{"compound": "Pd5ZnS", "space_group": "P4/mmm", "method": "r²SCAN with the coupling to phonons", "linear specific heat coefficient γel (r2SCAN, incl. any SOC correction) [mJ/(mol K²)]": 7.10}